DFT results

[PBEsol] CrAg3S4 (chromium silver sulfide) (P-43m, no. 215): magnetic moment = 0.13 μB/atom
[LDA] LiTiRuAs (lithium titanium ruthenium arsenide) (F-43m, no. 216): volume = 13.0 Å³/atom
[HSE06] Li2IrSb (lithium iridium antimonide) (F-43m, no. 216): bulk modulus = 110 GPa
[PET-OMat-S (machine-learned potential)] ScHf4N4 (scandium hafnium nitride) (I4/m, no. 87): lowest optical phonon at the zone centre (negative if imaginary) = 141.7 cm⁻¹